Calculated properties

- low-density a-InGaZnO4 model with ρ = 5.24 g·cm⁻³, Ga atom (neighbours O at 1.82, 1.87, 1.88 and 1.89 Å; nearest metal Zn at 3.10 Å; 2.37 Å from the defect) at interstitial H (charge +1; as a hydroxyl; nearest metals Ga at 2.4 Å, Zn at 2.5 Å, Ga at 2.7 Å, Ga at 3.4 Å and Zn at 3.5 Å): LAK on r2SCAN geometries (remark: such values missed their lab check; a learned potential made the glass) ⁷¹Ga quadrupole coupling C_Q (eQV_zz/h) 11.6 MHz, η (EFG) 0.72
- amorphous Ga2O3, Ga atom (bonded to 5 O; 3.26 Å from the defect) at an O vacancy holding one H (charge -1; as H on metal; the missing O was bonded to 3 Ga; nearest metals Ga at 1.7 Å, Ga at 1.9 Å, Ga at 2.3 Å, Ga at 3.4 Å and Ga at 3.6 Å): LAK on r2SCAN geometries (remark: such values missed their lab check; a learned potential made the glass; metals trap two of the electrons, and in HSE06 such forms are almost never as stable as charge +1) ⁷¹Ga quadrupole coupling C_Q (eQV_zz/h) -21.4 MHz